SnGeSe₂, 2D slab
functional: LDA
EA: 4.16 eV